At the r2SCAN meta-GGA level, Ba2Sr3Si7 (P-62m) shows a λ_dip (reflectance) of 650 nm and a reflectivity at the bottom of the spectral dip of 34 %.
According to r2SCAN meta-GGA, MgTi2Mo (P4/mmm) has a λ_dip (reflectance) of 470 nm and a reflectivity at the bottom of the spectral dip of 49 %.
According to r2SCAN meta-GGA, RuIrZnGa (F-43m) has a λ_dip (reflectance) of 600 nm and a reflectivity at the bottom of the spectral dip of 32 %.
According to r2SCAN meta-GGA, Ca2MgPt4Sb3 (P-4m2) has a λ_dip (reflectance) of 440 nm and a reflectivity at the bottom of the spectral dip of 36 %.
At the r2SCAN meta-GGA level, CsCl-type GdAl (Pm-3m) shows a λ_dip (reflectance) of 490 nm and a reflectivity at the bottom of the spectral dip of 56 %.
At the r2SCAN meta-GGA level, Ti8ZnC4 (C2/m) shows a λ_dip (reflectance) of 460 nm and a reflectivity at the bottom of the spectral dip of 40 %.
At the r2SCAN meta-GGA level, Ho2Au2In (P4/mbm) shows a λ_dip (reflectance) of 490 nm and a reflectivity at the bottom of the spectral dip of 46 %.
At the r2SCAN meta-GGA level, RuAgZn (P4/nmm) shows a λ_dip (reflectance) of 480 nm and a reflectivity at the bottom of the spectral dip of 59 %.